With MS1, we obtain for V2PdCu (P4/mmm, No. 123) a heat of formation of -0.14 eV/atom.

With HSE06+BSE, we obtain for CIN (R3m, No. 160) a binding energy of the lowest zero-momentum exciton of 2.087 eV, a photon energy of the first optically allowed exciton resonance of 3.768 eV and a refractive index n at 589 nm with electron-hole interaction of 1.954.

Calculations on WRu2Zn (P4/mmm, No. 123) (at the lattice parameters of WCo2Zn) with r2SCAN-L yield a DOS near EF (about ±0.2 eV) of 0.901 states/eV per atom and a mean Fermi velocity ⟨vF⟩ of 5.087 10⁵ m/s.

Calculations on SrFeSb2O6 (R3) (on the lattice of CaFeSb2O6) with DFT (PBEsol) yield a mean distance to the closest neighbouring atom of 2.076 Å and an average distance from the Sr site to its 6 nearest neighbors of 2.523 Å.

Calculations on Zr2NiSi3 (P63/mmc, No. 194) with DFT (r2SCAN) yield a DOS near EF (about ±0.4 eV) of 0.379 states/eV per atom.

With MS0, we obtain for Zr2N2O (I4/mmm, No. 139) a heat of formation of -2.32 eV/atom.

With hybrid DFT (HSE06), we obtain for Mg3HgZnTe5 (R3m, No. 160) a theoretical minimum direct band gap of 1.477 eV.

Calculations on LaYTa2O8 (P2, No. 3) (sheared by +2.4% between the [010] and [001] axes) with DFT (PBEsol) yield an E_strained − E_unstrained of 1.465 meV atom⁻¹ and a shear component of the stress tensor of 1.520 GPa.

Calculations on TaAg8 (I4/mmm, No. 139) (biaxial ε∥ = -0.8%, (001) plane) with DFT (PBEsol) yield a lattice parameter a of 8.755 Å, a lattice constant c of 3.928 Å, a volumetric mass density of 11.51 g/cm^3, a mean distance to the closest neighbouring atom of 2.835 Å, a minimum first-shell coordination distance d_min of Ag of 2.829 Å and a largest Ag–ligand distance in the first coordination shell of 2.946 Å.

With hybrid DFT (HSE06), we obtain for NbMoSi2C4 (P3m1, No. 156) (P3m1 atomic arrangement with 20% mixed pairs) a theoretical band-gap energy of 0.00 eV.

Calculations on AuAgSn4 (Fd-3m, No. 227) with DFT (r2SCAN) yield a DOS near EF (about ±0.4 eV) of 0.449 states/eV per atom and a total energy with respect to the P4/mmm-ordered phase of 0.567 meV atom⁻¹.

With AM05, we obtain for V2TaC2 (C2/c, No. 15) (at the lattice parameters of Zr2TaC2) a theoretical band-gap energy of 0.00 eV.

Calculations on FrCrF6 (R-3m, No. 166) (alternating spin-up and spin-down (10-10) planes) with DFT (PBEsol) (remark: doubtful: the average over energy may be far from the value at the Fermi level itself, and can even change the other way) yield a DOS near EF (about ±0.4 eV) of 0.526 states/eV per atom.

With HSEsol, we obtain for Bi2GeN2O2 (P-3m1, No. 164) a theoretical band-gap energy of 1.75 eV.

With AM05, we obtain for RbCuZnS2 (Cmme) a V/N of 23.2 A^3/atom.

With DFT (r2SCAN), we obtain for RbNaCu2H4 (F-43m, No. 216) an orientationally averaged effective hole mass (harmonic average) of 0.591 m₀.

With LAK, we obtain for AuCuFe2O4 (P-6m2, No. 187) (biaxial ε∥ = +1.2%, (0001) plane) a magnetic moment per atom of 1.25 μ_B/atom.

With hybrid DFT (HSE06), we obtain for La3CoO (Pm-3m, No. 221) a magnetic moment per atom of 0.40 μ_B/atom.

Calculations on HfZrTiS3Se3 (Cm, No. 8) with PBE0 yield a theoretical minimum direct band gap of 1.659 eV and a median energy of optical transitions of 4.617 eV.

Calculations on RbIF6 (R-3m) with PET-MAD-S 1.6 (machine-learned potential) yield an elastic tensor component C44 of 3.11 GPa, a Poisson's ratio from the Hill-averaged bulk and shear moduli of 0.334, a longitudinal sound speed in the polycrystalline material of 2.369 km/s, a speed of sound (shear waves, polycrystal) of 1.184 km/s and a θD from elastic constants of 149.7 K.

Calculations on Y2GaAl4Si (Amm2, No. 38) (biaxial ε∥ = -0.75%, (001) plane) with DFT (PBEsol) yield a theoretical band-gap energy of 0.00 eV.

With DSH, we obtain for PbTiTeO6 (P-6c2, No. 188) a theoretical minimum direct band gap of 3.805 eV.

Calculations on NdPd2Sn2 (I4/mmm, No. 139) (-3% strain along [100], no Poisson relaxation) with hybrid DFT (HSE06) yield a theoretical band-gap energy of 0.00 eV.

Calculations on C4H4I2CdN2 (C2/c, No. 15) with r2SCAN+D3(BJ) (remark: without LO-TO splitting) yield a highest Γ-point phonon frequency of 3213 cm-1.